Calculated properties

compound; space group; system; method; remark; formation energy E_f [eV]
InAl5P6; C222, #21; neutral In_i defect, 24 atoms per supercell, pure elements as reference; HSE06 hybrid DFT; doubtful: it includes the strain energy of another functional's geometry; 4.85
K2Pb2O3; I213, #199; neutral O_i defect, 28 atoms per supercell, pure elements as reference; HSE06 hybrid DFT; doubtful: it includes the strain energy of another functional's geometry; 0.02
RuCu4Al10; I4/mmm; neutral C interstitial, 30-atom cell, from the pure elements; BEEF-vdW; doubtful: it includes the strain energy of another functional's geometry; 1.25
K2Ag2TiSe4; C222, #21; neutral V_Ti defect, 36 atoms per supercell, pure elements as reference; DFT-LDA; doubtful: it includes the strain energy of another functional's geometry; 6.80
NaBa3Ru2O9; P-3m1, #164; neutral Na_i defect, 30 atoms per supercell, pure elements as reference; DFT (PBEsol); -; 0.96
Ba4Ag2O; P21/m, #11; neutral V_Ba defect (14-fold site), 28 atoms per supercell, pure elements as reference; DFT (PBEsol); -; 1.83
Ca2AuCu; P4/mmm, #123; neutral V_Ca defect, 32 atoms per supercell, pure elements as reference; HSE06 hybrid DFT; doubtful: it includes the strain energy of another functional's geometry; 1.64
CuGaSi2O6; R3, #146; neutral V_O defect (next to 1 Ga and 2 Si), 40 atoms per supercell, pure elements as reference; PBEsol+D3(BJ); doubtful: it includes the strain energy of another functional's geometry; 4.85
HfCoIn5; P4/mmm, #123; neutral Hf_Co defect, 28 atoms per supercell, pure elements as reference; HSE06 hybrid DFT; doubtful: it includes the strain energy of another functional's geometry; 1.18
CuRhF6; R-3, #148; neutral Rh_Cu defect, 32 atoms per supercell, pure elements as reference; r2SCAN-L; doubtful: it includes the strain energy of another functional's geometry; -0.36
Ga3AlNP3; P3m1, #156; neutral Al_Ga defect (next to 3 N and 1 P), 32 atoms per supercell, pure elements as reference; SevenNet-0 (machine-learned potential); -; -1.15
Zr3PtN; Cmcm, #63; neutral V_Zr defect (14-fold site), 30 atoms per supercell, pure elements as reference; DFT (PBEsol); -; 4.10